First-principles data

Formula, Space group, Case, Method, Result
TaNO2F6, C2/m, -, DD-RSH-CAM, calculated Eg^dir 10.35 eV
orthorhombic CS₂, Cmce, (010) plane strained biaxially by +4.5%, HSE06+D3, calculated Eg^dir 4.430 eV; E_strain 1.221 meV/atom; average of the two in-plane principal stresses (tension taken as positive) 0.180 GPa